{"formula": "ordered Mg₀.₈Zn₀.₂O", "sg": "Immm", "xc": "DFT (LDA)", "lowest q = 0 optical phonon frequency ν_opt (minus sign if imaginary) [cm⁻¹]": 146.4}
{"formula": "AlGa₃N₂AsP", "sg": "Cm", "xc": "DFT-r2SCAN", "ΔHf [eV/atom]": -0.47}
{"formula": "ordered Hf₀.₅Zr₀.₅O₂", "case": "free-standing 2D crystal, +2% uniaxial strain in its plane, at right angles to a shortest lattice vector, other dimensions held", "xc": "PET-MAD-S 1.6 (machine-learned potential)", "lowest q = 0 optical phonon frequency ν_opt (minus sign if imaginary) [cm⁻¹]": 72.12}
{"formula": "Ni3Ag3Sn2", "sg": "Pm", "case": "+3.6% biaxial strain in the (001) plane", "xc": "WC", "average DOS within approximately ±0.2 eV of the Fermi level [states/eV per atom]": 0.441, "elastic strain energy [meV atom⁻¹]": 18.13, "mean in-plane normal stress in the tension-positive convention [GPa]": 4.672}
{"formula": "Zr2Ni2Ge3Si", "sg": "Pm", "case": "+1.8% shear strain between [100] and [010]", "xc": "DFT (LDA)", "average DOS within approximately ±0.2 eV of the Fermi level [states/eV per atom]": 0.313, "elastic strain energy [meV atom⁻¹]": 0.689, "shear component of the stress tensor [GPa]": 0.826}
{"formula": "AgNiPBr", "sg": "R3m", "case": "at 4.5 GPa", "xc": "DFT-PBE", "average DOS within approximately ±0.2 eV of the Fermi level [states/eV per atom]": 0.639, "avg. Fermi velocity vF [10⁵ m/s]": 3.145}
{"formula": "Pd2MnNiO4", "sg": "C2/m", "case": "on the lattice of Pd2CoNiO4", "xc": "DFT-PBE", "average DOS within approximately ±0.2 eV of the Fermi level [states/eV per atom]": 0.493, "spin polarisation near the Fermi level [%]": -11.65}
{"formula": "Cd2Zn2Se3Te", "sg": "Cm", "case": "-4.5% biaxial strain in the (001) plane, other dimensions held", "xc": "DFT-r2SCAN", "average nearest-neighbor distance [Å]": 2.474, "minimum distance from Zn to its nearest neighbors [Å]": 2.412, "longest Zn bond length in the first coordination shell [Å]": 2.542}
{"formula": "PbSeO₃", "case": "free-standing 2D crystal, +1.5% biaxial strain in its plane", "xc": "DFT-PBEsol", "electron band mass [m0]": 1.03}
{"formula": "ordered Ga₁.₅Al₀.₅O₃", "sg": "Cm", "case": "+2.4% uniaxial strain along [100]", "xc": "DFT-PBEsol", "volume per atom [A^3/atom]": 10.3}
{"formula": "PbTiCSn", "sg": "P3m1", "xc": "PET-MAD-S 1.6 (machine-learned potential)", "remark": "doubtful: it includes the strain energy of another functional's geometry", "ΔHf [eV/atom]": 0.13}
{"formula": "H₂CoO₂", "sg": "P3̄m1", "xc": "optB88-vdW", "remark": "doubtful: the average over energy may be far from the value at the Fermi level itself, and can even change the other way", "average DOS within approximately ±0.2 eV of the Fermi level [states/eV per atom]": 0.976}
{"formula": "Ge₃C₂", "sg": "Imm2", "case": "at 8 GPa", "xc": "rev-vdW-DF2", "lattice constant a [Å]": 2.921, "b [Å]": 2.929, "c [Å]": 30.81, "volumetric mass density [g/cm3]": 6.095, "average nearest-neighbor distance [Å]": 2.048, "minimum distance from C to its nearest neighbors [Å]": 1.685}
{"formula": "Sr₂TiMnO₆", "sg": "P4/mmm", "case": "+4.5% shear strain between [110] and [001]", "xc": "DFT (LDA)", "remark": "not the ground state", "largest local magnetic moment (spin contribution) [μ_B]": 2.499, "elastic strain energy [meV atom⁻¹]": 8.557, "shear component of the stress tensor [GPa]": 5.528}
{"formula": "columbite TiO₂", "case": "+0.5% uniaxial strain along [001]", "xc": "DFT (LDA)", "longest O bond length in the first coordination shell [Å]": 2.052, "⟨ε⊥⟩ [%]": -0.160}
{"formula": "WS2", "case": "sheet", "xc": "DFT-PBE", "remark": "without LO-TO splitting", "highest phonon wavenumber at q = 0 (without LO–TO splitting) [cm⁻¹]": 428}